F added to a regular As-As bond near the interface of Al₂O₃ on the As-terminated (001) face of GaAs, 1.0 Å deep in GaAs, interface 1, top As-terminated GaAs(001)/Al₂O₃ interface by TASK (remark: one site in one model; one charge is only metastable; the passivant doesn't stay bonded at the defect; the defect moves or rebonds away from this site; the same calculation in HSE06 missed its lab check) => +1/0 trap level above the GaAs valence band edge -1.06 eV
V_Ga near the HfO₂/GaAs(110) interface, 5.0 Å from interface 2 on the GaAs side, lower GaAs (110) abutting HfO₂, 4×As coordination by TASK (remark: one site in one model; the same calculation in HSE06 missed its lab check) => -2/-3 trap level above the GaAs valence band edge 0.65 eV